Calculated properties

Q: What does scalar-relativistic LDA give for the Se–Nb pair (neutral atoms, isolated) (lowest state found, referenced to the free atoms) (remark: not checked against measurements)?
A: The interaction energy (0.7 Å apart) is 653.9 eV, the interaction energy (0.8 Å apart) is 400.5 eV, the interaction energy (0.9 Å apart) is 255.1 eV, the interaction energy (1 Å apart) is 164.6 eV, the interaction energy (1.1 Å apart) is 106.6 eV and the interaction energy (1.2 Å apart) is 69.10 eV.

Q: What does PBEsol give for an anatase cell of 24 TiO₂ units in which lanthanum replaces 2 of the titanium atoms and 1 oxygen atom is missing (minimum-energy arrangement among those tried, cell and ions relaxed to zero stress, Pmm2, a ≤ b along the undistorted anatase axes) (remark: not checked against measurements; the anatase cell is partly reconstructed)?
A: The lattice constant a is 3.746 Å, the lattice constant b is 3.796 Å, the lattice constant c is 9.794 Å and the volume per formula unit is 34.81 Å³.

Task: estimate the HSE06 result for interstitial H near the interface of HfO2 on In-terminated InP(001) (1.5 Å into the InP from interface 2, the lower cation-terminated (001) face of InP against HfO2, bonded to 1 P at charge +1, bonded to 1 P at charge -1) (remark: one site in one model; one charge is only metastable; a charge may be bound only by the small cell; this method missed its lab check; includes rebonding).
Answer: vertical level above valence band of InP (charge 0 to +1) 1.26 eV, relaxation energy after the vertical transition (charge 0 to +1) 0.58 eV and mass-weighted displacement ΔQ between the charge states (+1/0) 5.1 amu^½ Å

Q: What does r2SCAN with HSE06 band edges give for In on Ba's site in tetragonal BaTiO3 [P4mm] (remark: the perfect host is probably unstable at 0 K; this method missed its lab check)?
A: The highest stable charge is 1 e and the lowest stable charge is -1 e.

Q: What does r2SCAN give for Si substituting for Ni at the coincidence interface of NiAl(110) with Si-terminated 3C-SiC(111) (substitution at the most compressed Ni site, coverage one solute per 1.16 nm², 10 and 14 surface cells matched, relative rotation 10.9°, SiC strained 1.4% and -0.6%) (remark: not checked against measurements; an idealized interface, with no sites tried inside the SiC)?
A: The segregation energy from a substitutional site in bulk NiAl (negative if bound) is -0.03 eV.

Q: What does r2SCAN give for an In atom (neighbours O at 2.10, 2.14, 2.18, 2.19 and 2.28 Å; nearest metal Ga at 2.97 Å; 5.08 Å from the defect) at an O vacancy (charge +1; the missing O was bonded to 1 In and 2 Ga; nearest metals In at 1.6 Å, Ga at 2.6 Å, Ga at 3.1 Å, Zn at 3.3 Å and Ga at 3.4 Å) in amorphous 1:4:1 indium-gallium-zinc oxide (remark: not checked against measurements; a learned potential made the glass; this method's Ga and In couplings were 30 to 70% too small in two measured radicals; the isotropic part lacks core polarization; this form is never the stable one in HSE06)?
A: The isotropic ¹¹⁵In hyperfine coupling is 64.5 MHz, the principal ¹¹⁵In hyperfine value (smallest in size) is 64.1 MHz, the principal ¹¹⁵In hyperfine value (middle in size) is 64.4 MHz and the principal ¹¹⁵In hyperfine value (largest in size) is 65.0 MHz.

Q: What does PBEsol give for the band of the Hf-Cl stretch of Cl bonded to Hf (one mode per cell) at the reacting site before the step (O)2HfCl2* + H2O → (O)2HfCl(OH)* + HCl (earlier: HfCl4 binds at O-H and loses Cl as HCl, then the grafted group loses Cl as HCl to another O-H) on hydroxylated m-HfO₂(1̄11) (2.3 terminal OH and 2.3 μ-OH per nm²) (simulation cell of 1.3 nm²) (remark: not checked against measurements; rough, from few k-points)?
A: The infrared intensity (per cell, summed over both in-plane directions) is 31 km/mol.

Q: What does DD-RSH-CAM give for an interstitial H atom in alpha-quartz O₂Si [P3₂21, #154] (remark: the host's gap may be too wide; this method missed its lab check)?
A: The transition level above valence band (+1/-1) is 7.29 eV and the transition level below conduction band (+1/-1) is 3.63 eV.

Task: estimate the r2SCAN+rVV10 with PBEsol's Born charges and ε∞ result for a (001) superlattice of anatase TiO2 and SnO2 (1 and 1 cation planes in turn, stress-free, space group I-4m2, the ideal anatase cell's axes a ≤ b, single domain at 0 K and fixed strain) (remark: this method missed its lab check).
Answer: mean static permittivity 48.0, static permittivity normal to the layers 13.6, static permittivity along a 65.3, static permittivity along b 65.3 and static permittivity along c 13.6

Task: estimate the r2SCAN (VASP) result for interstitial O atom at an intrinsic stacking fault (ISF) on (111) in cubic Ge [Fd3̄m, #227] (charge state 0) (remark: not checked against measurements).
Answer: segregation energy (on the lowest site in the fault, negative if bound) -0.103 eV

Q: What does rev-vdW-DF2 on r2SCAN+rVV10 geometries give for one Li atom on suspended single-layer 1H-MoSe₂ with a vacancy cluster of one Mo plus its six nearest-neighbour Se atoms (remark: the same calculation in r2SCAN+rVV10 missed its lab check; the empty opening is metastable)?
A: The binding energy (at its deepest site, against the free atom, positive if bound) is 3.12 eV and the energy relative to an adatom on the pristine sheet (at its deepest site) is -1.72 eV.

Q: What does ωB97M-V/SMD//B3LYP-D4 give for the aqueous oxidation of the Si-H bond of Si(BH3⁻)(SiH3)(OH)-H (a cluster model of silicon with boron) by H2O2 (3 extra explicit waters, c(etchant) = 1 mol/L, oxidation in one step) (remark: this method missed its lab check; the change with temperature is unreliable; B3LYP-D4 and ωB97M-V disagree, so the saddle may be misplaced; probably too high, as this functional overestimates saddles with a long O-O bond)?
A: The Gibbs energy barrier at 80 °C (largest rise from the reactants or any minimum reached first) is 152.9 kJ/mol and the log10 of the Eyring rate per bond in s⁻¹ (80 °C, 1 mol/L of etchant) is -9.7.